Computed values

## monoclinic C$_3$H$_6$N$_6$O$_5$ (space group P2$_1$/c), at 3 GPa
PBEsol+D3(BJ) results
remark: doubtful
orientationally averaged effective hole mass (harmonic average): 6.766 mₑ

## tetragonal intermetallic Ti$_5$WZn$_2$ (space group I4/mmm)
MS-B86bl results
heat of formation: -0.1 eV atom⁻¹

## monoclinic NiSi$_2$P$_3$ (space group Cc)
MACE-MPA-0 (machine-learned potential) results
V/N: 17 A^3/atom

## C15 HfNi2 (space group Fd-3m)
DFT-r2SCAN results
bulk modulus K: 194 GPa

## rhombohedral Mg$_2$In$_3$MnS$_8$ (magnesium indium manganese sulfide) (space group R$\bar{3}$m), at 0.5 GPa
DFT-r2SCAN results
lattice parameter a: 7.566 Å
c lattice constant: 18.28 Å
crystal density: 3.872 g/cm3
mean nearest-neighbor separation: 2.482 Å
shortest center-to-vertex distance in the S coordination polyhedron: 2.430 Å
maximum distance from S to its first-shell neighbors: 2.619 Å

## orthorhombic K$_2$PdSe$_2$ (potassium palladium selenide) (space group Cmc2$_1$), on the lattice of K2PdS2
DFT-r2SCAN results
remark: doubtful
optical reflectance for 589 nm light: 30.66 %
imaginary refractive index (589 nm): 0.597

## cubic Zn$_3$MgO (zinc magnesium oxide) (space group Pm$\bar{3}$m)
HSEsol+SOC results
lowest zone-centre optic mode frequency (negative when imaginary): -179.1 cm⁻¹

## triclinic Lu$_4$Sc$_2$RhO$_{12}$ (lutetium scandium rhodium oxide) (space group P1)
PBEsol+DMFT results
maximum PM-phase persistent d-shell moment: 1.898 μ_B
largest equal-time local magnetic moment of any d shell: 2.319 μ_B

## Ta (space group Im-3m)
LDA+SOC results
bulk modulus K: 221 GPa
experiment: bulk modulus = 200 GPa (300 K)

## hexagonal intermetallic Pt$_3$Ni (space group P6$_3$/mmc), at 8 GPa
vdW-DF-cx results
computed E$_{gap}$: 0.0 eV

## tetragonal SNF (space group P$\bar{4}$2$_1$c), at 1 GPa
r²SCAN+D3(BJ) results
remark: doubtful: two programs disagree under rev-vdW-DF2
c lattice constant: 4.043 Å
volume change: -4.622 %
experiment: SNF (P-421c) at ambient pressure: a = 9.193, c = 4.299 Å (single crystal, X-ray diffraction)

## rhombohedral K$_5$AuAs$_2$ (potassium gold arsenide) (space group R$\bar{3}$m)
LDA (VWN) results
computed direct band gap: 0.713 eV